Task: estimate the r²SCAN result for monoclinic Tm5S7 (C2/m, No. 12).
Answer: V/N 22 Å³ per atom

Task: estimate the r²SCAN result for tetragonal AlZnNi6 (P4/mmm, No. 123).
Answer: V/N 11 Å³ per atom

Q: What does r2SCAN+U give for trigonal Fe2MnBa3O8 (P-3m1, No. 164)?
A: The V/N is 15 Å³ per atom.

Task: estimate the r2SCAN+rVV10 result for tetragonal AgFrO (I4/mmm, No. 139).
Answer: V/N 27 Å³ per atom